{"formula": "Ni₂Cu₂Al", "sg": "I4/mmm", "xc": "HSE", "remark": "doubtful: it relaxed to a cell whose proportions differ from the given one's by over 8%", "calculated VBM–CBM gap [eV]": 0.00}
{"formula": "RuB (ruthenium monoboride)", "sg": "P6̄m2", "case": "ε_biax = +3.6% in the (112̄0) plane, all other strains zero", "xc": "rev-vdW-DF2", "calculated VBM–CBM gap [eV]": 0.00}
{"formula": "La₅YAl₂C₂", "sg": "I4/mmm", "xc": "r²SCAN", "calculated VBM–CBM gap [eV]": 0.00}
{"formula": "Ag₂CuVTe₄", "sg": "P4̄2m", "xc": "r²SCAN", "calculated VBM–CBM gap [eV]": 0.61}